Calculated properties

electron-impact cracking of TaF(OH) gas to TaF⁺ + OH + 2e⁻ by B2GP-PLYP-D3(BJ)//ωB97X-D3(BJ) (remark: not checked against measurements; a ground state's spin is unsure) -> thermodynamic threshold (T = 0 K) 13.14 eV